Calculated properties

According to r2SCAN+rVV10 with HSE06 band edges, W(110) on HfO2(001) (tetragonal zirconia structure) has an n-type SBH of 2.10 eV.
According to r2SCAN+rVV10, P-421c Pd4S(001) on Pnma NiSi(001) has a work of separation (WoS) of 4.27 J/m2, a minimum distance across the interface d_min of 2.27 Å and a contact potential difference (CPD) of 0.112 eV.
At the r2SCAN+rVV10 level, Pnma MoO₃(100)/P3₁21 Se(101̄0) shows a work of separation (WoS) of 0.176 J/m2, a minimum distance across the interface d_min of 2.88 Å and an interface dipole potential step ΔV of 1.14 eV.
According to r2SCAN+rVV10 with HSE06 band edges, the R3̄m Bi₂Te₃(0001)/P6₃mc ZnS(0001)A [4H polytype] heterojunction has a valence-band offset (Bi₂Te₃ minus ZnS) of 1.41 eV and a conduction-band offset (Bi₂Te₃ minus ZnS) of -1.77 eV.
According to r2SCAN+rVV10, P6₃/mmc Ti₂GaC(0001)/Im3̄m Cr(111) has a work of separation (WoS) of 4.30 J/m2, a minimum distance across the interface d_min of 2.49 Å and a contact potential difference (CPD) of 0.852 eV.
At the r2SCAN+rVV10 level, P6₃/mmc Be(0001)/Pn3̄m SiC₂N₄(111) (remark: this method failed a lab check: work of separation) shows a work of separation (WoS) of 0.830 J/m2.
According to r2SCAN+rVV10 with HSE06 band edges, the Fm3̄m Cu(110)/P6₃mc CdSe(112̄0) interface (remark: this method failed a lab check: a barrier's change between two metals on one substrate) has an n-type SBH of -0.173 eV and a p-type SBH of 1.63 eV. In experiments on Cu on CdSe, the Schottky barrier for electrons is 0.33 eV (298 K, vacuum-cleaved surface, photoresponse).
According to r2SCAN+rVV10, I4̄2d CuInS₂(101)/Pnma YCuS₂(100) has a work of separation (WoS) of 0.895 J/m2, a minimum distance across the interface d_min of 2.47 Å and an interface dipole potential step ΔV of 0.399 eV.